First-principles data

Q: What does r2SCAN+rVV10 give for In2S3 (space group R-3c)?
A: The lattice thermal conductivity in its best direction at 300 K by the Boltzmann equation in r2SCAN is 4.73 W/(m K).

Task: estimate the r2SCAN result for MgCd$_2$Se$_3$ (space group Imm2).
Answer: lattice thermal conductivity in its best direction at 300 K by the Boltzmann equation in r2SCAN 6.14 W/(m K)

Task: estimate the r2SCAN+rVV10 result for Bi$_3$ScS$_6$ (space group R$\bar{3}$).
Answer: lattice thermal conductivity in its best direction at 300 K by the Boltzmann equation in r2SCAN 1.42 W/(m K)

Q: What does r2SCAN give for BaMg$_2$S$_3$ (space group C2/m) (temperature: 300, grain: 20)?
A: The lattice thermal conductivity in its best direction at 300 K by the Boltzmann equation in r2SCAN is 3.03 W/(m K), the mean lattice thermal conductivity with one isotope of each element at 300 K by the Boltzmann equation in r2SCAN is 2.32 W/(m K), the share of the heat-carrying phonons' scattering that is by four-phonon collisions at 300 K by the Boltzmann equation in r2SCAN is 8.4 %, the free path beyond which half of the heat is carried at 300 K by the Boltzmann equation in r2SCAN is 17.7 nm, the lattice thermal conductivity along a at 300 K by the Boltzmann equation in r2SCAN is 2.18 W/(m K) and the lattice thermal conductivity along b at 300 K by the Boltzmann equation in r2SCAN is 3.03 W/(m K).

Q: What does r2SCAN give for BaGa$_2$As$_2$ (space group P2/m)?
A: The lattice thermal conductivity in its best direction at 300 K by the Boltzmann equation in r2SCAN is 3.94 W/(m K).

Q: What does r2SCAN+rVV10 give for NaNbSe2 (space group P63/mmc)?
A: The lattice thermal conductivity in its best direction at 300 K by the Boltzmann equation in r2SCAN is 12.63 W/(m K).

Task: estimate the r2SCAN+rVV10 result for Mg$_2$ZnS$_3$ (space group Cmc2$_1$) (temperature: 300).
Answer: lattice thermal conductivity in its best direction at 300 K by the Boltzmann equation in r2SCAN 15.56 W/(m K), mean lattice thermal conductivity with one isotope of each element at 300 K by the Boltzmann equation in r2SCAN 14.64 W/(m K), share of the heat-carrying phonons' scattering that is by four-phonon collisions at 300 K by the Boltzmann equation in r2SCAN 10.0 %, free path beyond which half of the heat is carried at 300 K by the Boltzmann equation in r2SCAN 97.1 nm, lattice thermal conductivity along a at 300 K by the Boltzmann equation in r2SCAN 12.91 W/(m K) and lattice thermal conductivity along b at 300 K by the Boltzmann equation in r2SCAN 13.69 W/(m K)

Q: What does r2SCAN+rVV10 give for Sr$_5$P$_8$ (space group C2/m)?
A: The lattice thermal conductivity in its best direction at 300 K by the Boltzmann equation in r2SCAN is 3.40 W/(m K).

Task: estimate the r2SCAN result for zinc-blende boron phosphide.
Answer: lattice thermal conductivity in its best direction at 300 K by the Boltzmann equation in r2SCAN 470.26 W/(m K)

Q: What does r2SCAN give for pyrite-type CdS$_2$?
A: The lattice thermal conductivity in its best direction at 300 K by the Boltzmann equation in r2SCAN is 2.84 W/(m K).

Task: estimate the r2SCAN result for Mg$_2$ZnO$_3$ (space group Immm) (temperature: 300).
Answer: lattice thermal conductivity in its best direction at 300 K by the Boltzmann equation in r2SCAN 19.74 W/(m K), mean lattice thermal conductivity with one isotope of each element at 300 K by the Boltzmann equation in r2SCAN 17.77 W/(m K), share of the heat-carrying phonons' scattering that is by four-phonon collisions at 300 K by the Boltzmann equation in r2SCAN 10.4 %, free path beyond which half of the heat is carried at 300 K by the Boltzmann equation in r2SCAN 228.5 nm, lattice thermal conductivity along a at 300 K by the Boltzmann equation in r2SCAN 19.74 W/(m K) and lattice thermal conductivity along b at 300 K by the Boltzmann equation in r2SCAN 16.49 W/(m K)

Task: estimate the r2SCAN result for NbO(AsO4) (space group P4/n).
Answer: lattice thermal conductivity in its best direction at 300 K by the Boltzmann equation in r2SCAN 10.86 W/(m K)

Task: estimate the r2SCAN result for Sc$_3$AgO (space group Imma) (temperature: 300) (remark: without scattering by electrons; metallic, and in good metals electrons carry most of the heat; the lattice part leaves out scattering by electrons, so may be too high).
Answer: lattice thermal conductivity in its best direction at 300 K by the Boltzmann equation in r2SCAN 7.48 W/(m K), mean lattice thermal conductivity with one isotope of each element at 300 K by the Boltzmann equation in r2SCAN 6.77 W/(m K), lattice thermal conductivity along a at 300 K by the Boltzmann equation in r2SCAN 7.48 W/(m K), lattice thermal conductivity along b at 300 K by the Boltzmann equation in r2SCAN 6.33 W/(m K) and lattice thermal conductivity along c at 300 K by the Boltzmann equation in r2SCAN 6.45 W/(m K)

Q: What does r2SCAN give for fergusonite lutetium niobate?
A: The lattice thermal conductivity in its best direction at 300 K by the Boltzmann equation in r2SCAN is 5.52 W/(m K) and the rise in the lattice thermal conductivity in r2SCAN at 300 K with one isotope of each element is 0.04 %.

Task: estimate the r2SCAN result for Zn$_3$BeO$_4$ (space group I$\bar{4}$2m).
Answer: lattice thermal conductivity in its best direction at 300 K by the Boltzmann equation in r2SCAN 23.79 W/(m K)

Q: What does r2SCAN give for Be2SnGeAs4 (space group I-4)?
A: The lattice thermal conductivity in its best direction at 300 K by the Boltzmann equation in r2SCAN is 31.96 W/(m K).